DFT results

crystal & space group & system & functional & remark & result \\
\hline
Ti4SnSiN2 & P-6m2 & neutral Sn-on-Ti antisite (site 2 of 2), 32-atom cell, from the pure elements & PET-OMat-S (machine-learned potential) & - & E_form 5.0 eV \\
ScPt2In & Fm-3m & (110) surface, 4.6 Å film & hybrid DFT (HSE06) & doubtful & DOS within ~0.2 eV of EF 0.430 states/eV per atom \\
Cs2LiAgBr4 & P4mm & - & MACE-MPA-0 (machine-learned potential) & - & formation energy -1.5 eV/atom \\
Zr3S5Se & P1 & Br(Se), 1/4 substitution & DFT (LDA) & doubtful: it includes the strain energy of another functional's geometry & ΔE_sub -1.0 eV \\